compound	symmetry	functional	result
LiGeF3	R-3, No. 148	r²SCAN+rVV10	hole effective mass in the ab plane 1.4 m_0; effective hole mass along the crystallographic c axis 1.1 m_0
Mo2VCrO6	R3, No. 146	r²SCAN+U	hole effective mass in the ab plane 7.0 m_0; effective hole mass along the crystallographic c axis 5.8 m_0
Pb2AsF10H	P-1, No. 2	r²SCAN+rVV10	hole mass along an axis tilted 13° from [110] 2.2 m_0; hole mass along an axis tilted 31° from [1−1−1] 3.0 m_0; hole mass along an axis tilted 8° from [1−11] 5.9 m_0
InErCaCl6	P-31c, No. 163	r²SCAN+rVV10	hole effective mass in the ab plane 1.2 m_0; effective hole mass along the crystallographic c axis 0.87 m_0